Compound; Symmetry; System; Functional; Remark; Result
Zn₂GeO₄; I4₁/amd, #141; substitutional indium on the germanium site, 1 in 4; PBEsol; doubtful: the moment doesn't fit the electron count, so bands are partly filled on this k-mesh; "total spin magnetic moment of the cell 0.854 μB; maximum spin magnetic moment on a single atom 0.089 μB"
ordered Hg₀.₄Zn₀.₆S; Imm2, #44; (100) face, 3.9 Å film; HISS+SOC; -; conduction band minimum below the vacuum level 3.45 eV
Ru₂IrCo; P6̄m2, #187; -; mTASK; -; "near-Fermi-level density of states (DOS, window half-width ≈ 0.4 eV) 0.931 states/eV per atom; spin polarisation near the Fermi level 1.13 %; maximum spin magnetic moment on a single atom 1.981 μB"
Ba₃LaSn₂O₉; P3̄m1, #164; substitutional gallium on the tin site, 1 in 4; PBEsol; -; energy of substitution 1.62 eV
BaCrO₄; I4₁/amd, #141; (100) face, 7.8 Å film; PET-OMat-S (machine-learned potential); -; surface energy 0.22 J/m^2
Ag4Zn2Al; Cmmm; neutral Ag vacancy (10-fold site), 28-atom cell, from the pure elements; MACE-MPA-0 (machine-learned potential); -; formation energy E_f 0.55 eV
TaNiSi; P6̄2m, #189; (101̄0) face, 15.9 Å film; PBEsol; -; surface energy 3.04 J/m^2
MgZrNi₂; Fm3̄m, #225; (110) face, 8.7 Å film; EAM (force field); -; surface energy 1.39 J/m^2
full-Heusler CrCo₂Ge; -; -; PBEsol; -; cell volume per atom 11.3 Å³ per atom
LaAuZn₂Si; Imm2, #44; (100) face, 12.7 Å film; r2SCAN; -; work function 3.83 eV
PtNi₅Al₆; Cmmm, #65; -; PBEsol; -; cell volume per atom 12.2 Å³ per atom
Ba2MgBi2; Cmc21; (110) surface, 19.2 Å film; rev-vdW-DF2; -; conduction band minimum below the vacuum level 2.60 eV
RhPt2Ge4; C2/m; (010) surface, 6.7 Å film; WC; doubtful: it includes the strain energy of another functional's geometry; surface energy 1.43 J/m^2
Y₂SnC; P6₃/mmc, #194; (101̄0) face, 6.2 Å film; WC; doubtful: it includes the strain energy of another functional's geometry; surface energy 1.44 J/m^2
SiSn; Cm; Ga substituting for Sn (next to 4 Si), 25% Ga; LAK; -; near-Fermi-level density of states (DOS, window half-width ≈ 0.4 eV) 0.229 states/eV per atom
Y₄Ga₂N; I4/mmm, #139; (001) face, 7.4 Å film; HSE06; -; work function 2.83 eV
CaPd2Sn; P63/mmc; Pb substituting for Sn, 1 in 8; r2SCAN+SOC; -; energy of substitution 0.61 eV
Au₂Bi₃; P6₃/mmc, #194; (0001) face, 20.0 Å film; rMGGAC; -; work function 4.21 eV
Ba₃LaTe₄; Cmmm, #65; substitutional calcium on the barium site (site 1 of 2), 1 in 12; BEEF-vdW; doubtful: it includes the strain energy of another functional's geometry; energy of substitution 0.88 eV
Sc₆RuTe₂; P31m, #157; substitutional iodine on the tellurium site, 1 in 6; HSE06; -; near-Fermi-level density of states (DOS, window half-width ≈ 0.4 eV) 0.650 states/eV per atom
Y5Sc3As4P4; C2/m; -; optPBE-vdW; -; computed bandgap 0.00 eV
Sc4Ir3RhPt4Zn4; P-43m; -; OFR2; -; near-Fermi-level density of states (DOS, window half-width ≈ 0.4 eV) 0.386 states/eV per atom
In₅GaSb₆; C2, #5; (100) face, 6.8 Å film; PBEsol+D3(BJ); -; conduction band minimum below the vacuum level 4.20 eV
AgAlS₂; P3m1, #156; substitutional ruthenium on the silver site, 1 in 9; PBEsol; -; "unit-cell parameter a 3.489 Å; unit cell dimension c 6.761 Å; avg. dopant–NN distance (4 neighbors) 2.488 Å; change in cell volume per atom -0.300 %"